Computed values

At the r2SCAN + T-matrix and Boltzmann transport level, Fe on C's site in 3C-SiC [F-43m] (charge +1, 1 unpaired electron, Fe relaxed off the site, like an interstitial beside a vacancy, no free-carrier scattering) (remark: this method missed its lab check on dopants that give free carriers; the defect's scattering is probably a little low; leaves out scattering by the defect's spin or reorientation; may not be converged in the phonon mesh; rough, as it's largely extrapolated to long waves) shows a phonon thermal conductivity at 300 K and a defect density of 1 × 10²¹ cm⁻³ of 64.8 W m⁻¹ K⁻¹.